Simulation summary

r²SCAN+rVV10 run on C4H7KO6 (Cc) finished: average partial charge on potassium by Bader partitioning = 0.89 e, average partial charge on hydrogen by Bader partitioning = 0.39 e, average partial charge on carbon by Bader partitioning = 0.99 e, average partial charge on oxygen by Bader partitioning = -1.26 e
r²SCAN+rVV10 run on ZrTaSe4 (P2/m) finished: mean imaginary part of the interband dielectric function from 800 to 2500 nm = 6.0
r2SCAN meta-GGA run on MoFe11C4 (P1) finished: net spin moment = 1.63 μB per atom
r2SCAN meta-GGA run on CaAgRhF6 (P42nm) finished: Ag 4d PDOS per atom integrated over occupied states = 9.9, occupied Ag 4d band center relative to the valence band maximum = -1.11 eV, Rh 4d PDOS per atom integrated over occupied states = 7.0, occupied Rh 4d band center relative to the valence band maximum = -2.05 eV, F 2p PDOS per atom integrated over occupied states = 5.7, occupied F 2p band center relative to the valence band maximum = -4.67 eV
r2SCAN meta-GGA run on Fe-Pd-Cu compound FePd4Cu4 (I4/mmm, tetragonal) finished: R(450 nm) = 61 %, R(550 nm) = 65 %, R(633 nm) = 67 %, R(650 nm) = 67 %
r²SCAN+rVV10 run on C10H14Cl2N2O2Pd (P-1, triclinic) finished: minimum H–C interatomic distance = 1.08 Å, minimum N–C interatomic distance = 1.32 Å, minimum C–O interatomic distance = 1.35 Å, minimum N–Pd interatomic distance = 1.99 Å, minimum Pd–Cl interatomic distance = 2.31 Å
r2SCAN meta-GGA run on CuPdAsS2 (Cmc21, orthorhombic) (remark: metallic, and in good metals electrons carry most of the heat) finished: K/G = 2.60, longitudinal speed of sound = 5.18 km/s, transverse sound velocity = 2.61 km/s, average sound velocity = 2.93 km/s, T_Debye = 335 K, κ_min = 0.86 W m-1 K-1
r2SCAN meta-GGA run on Mn2NiRhN (manganese nickel rhodium nitride) (P4/mmm, tetragonal) finished: average partial charge on manganese by Bader partitioning = 1.01 e, average partial charge on nickel by Bader partitioning = 0.32 e, average partial charge on rhodium by Bader partitioning = -0.86 e, average partial charge on nitrogen by Bader partitioning = -1.48 e